Calculations on Sn2In3Rh6B2 (space group P-62m, #189) with DFT (r2SCAN) yield a bandwidth of hyperbolic dispersion of 0.00 eV and an absorptive part ε2 of the interband dielectric function averaged from 800 to 2500 nm of 38.
Calculations on ZrPtGa5 (space group P4/mmm) with DFT (r2SCAN) yield a bandwidth of hyperbolic dispersion of 0.00 eV and an absorptive part ε2 of the interband dielectric function averaged from 800 to 2500 nm of 34.